Computed values

crystal; system; functional; remark; surface stress along the cell's 5.43 Å edge (positive if tensile) [N/m]; surface stress perpendicular to the cell's 5.43 Å edge (positive if tensile) [N/m]; magnitude of the shear surface stress along the cell's 5.43 Å edge [N/m]
6-cation-layer CeO₂(100) slab (fluorite, Fm-3m) in vacuum; with 1 × (O replaced by 2 F) on each face per 29 Å² cell; r²SCAN+rVV10; not checked against measurements; -0.05; -0.05; 0.00